Calculated properties

MgGeTe2 in P4/mmm; DFT (r2SCAN); volume per atom: 26.4 A^3/atom
C4H12F4O2S2Ge2 in P-1, at 4.5 GPa; DFT (LDA); theoretical energy gap: 3.90 eV
ScNaCs2Cl6 double perovskite in Fm-3m, +2% (001) biaxial strain, out-of-plane dimension fixed; mBEEF; E_strain: 2.675 meV per atom; mean biaxial stress (tension positive): 0.998 GPa
In4MgLiSr6 in C2/m; DFT (r2SCAN); mean density of states in a window of roughly ±0.4 eV centred on E_F: 0.669 states/eV per atom
KIBr2 in R-3m; DFT-PBEsol; lowest q = 0 optical phonon frequency ν_opt (minus sign if imaginary): 52.74 cm^-1; mean high-frequency relative permittivity: 3.041; n_∞ (orientational average): 1.744; optical anisotropy Δn (n_e − n_o): 0.682
CoNaRb2H6 in P-3m1; DFT (r2SCAN); bulk modulus: 14 GPa
Al2W5Ti in P-4m2; SCAN; theoretical energy gap: 0.00 eV
In5Zr4Zn in P4/mmm; DFT-PBEsol; volume per atom: 20.9 A^3/atom
Al2Pt3Co in P4mm; DFT-PBEsol (remark: doubtful); magnetization M: 0.09 Bohr magnetons per atom
Bi2CaS4 in I422, using the CaIn2S4 cell parameters; PBEsol+D3(BJ); mean density of states in a window of roughly ±0.2 eV centred on E_F: 0.082 states/eV per atom
ordered YAs0.5Sb0.5 in P3m1, at 6 GPa; SOGGA; theoretical energy gap: 0.00 eV
Mg2GeSe4 in Fd-3m, under biaxial strain of -0.75% in the (001) plane; PET-OMat-S (machine-learned potential); volume per atom: 23.6 A^3/atom
H8NC3Cl in P21/c, [010] axis strained by +2.4%, remaining dimensions unchanged; DFT (r2SCAN) (remark: without LO-TO splitting); highest optical phonon frequency at Γ: 3140 cm^-1
NiSiP2 in P-4m2, under biaxial strain of +1% in the (001) plane; MACE-MPA-0 (machine-learned potential); E_strain: 0.528 meV per atom; mean biaxial stress (tension positive): 0.502 GPa
BaSr2MgSb2O in I4mm; DD-r²SCANH; theoretical E_g (direct): 1.664 eV
Pb3Si3N8 in P-6; PET-OMAD-S (machine-learned potential) (remark: without LO-TO splitting); highest optical phonon frequency at Γ: 892 cm^-1